Calculated properties

## MnAs2O6 (P-31m)
r2SCAN+U results
phonon mean free path at 50% cumulative lattice thermal conductivity at 300 K (BTE, r2SCAN+U): 33.3 nm
Γ_4ph/Γ_total of heat-carrying phonons at 300 K (r2SCAN+U, BTE): 5.9 %

## MgZnNiTi₃O₉ (No. 143)
r2SCAN+U results
phonon mean free path at 50% cumulative lattice thermal conductivity at 300 K (BTE, r2SCAN+U): 40.4 nm
Γ_4ph/Γ_total of heat-carrying phonons at 300 K (r2SCAN+U, BTE): 7.4 %

## GaMoO3 (C2/c)
r2SCAN+U results
phonon mean free path at 50% cumulative lattice thermal conductivity at 300 K (BTE, r2SCAN+U): 110.7 nm
Γ_4ph/Γ_total of heat-carrying phonons at 300 K (r2SCAN+U, BTE): 9.1 %

## Cr2SiO4 (Fddd)
r2SCAN+U results
phonon mean free path at 50% cumulative lattice thermal conductivity at 300 K (BTE, r2SCAN+U): 46.7 nm
Γ_4ph/Γ_total of heat-carrying phonons at 300 K (r2SCAN+U, BTE): 13.3 %